DFT results

When neutral antisite B on the Si sublattice in LiBSiO$_{4}$ (I$\bar{4}$, no. 82) (35-atom host supercell) is calculated with PW91, the total spin moment m$_{s}$ of the cell is 1 Bohr magnetons and the highest spin moment of any atom is 0.185 Bohr magnetons.